Computed values

According to r2SCAN+rVV10, iPrOH adsorbed on bare hexagonal La2O3(0001) (coverage 0.83 per nm², intact) has a shortest O-La bond length between adsorbate and surface of 2.66 Å, a shortest H-La bond length between adsorbate and surface of 2.59 Å, a closest H···O hydrogen-bonding contact from adsorbate O-H to the acceptor O of 1.66 Å and a largest O-H bond length change upon adsorption of 0.040 Å.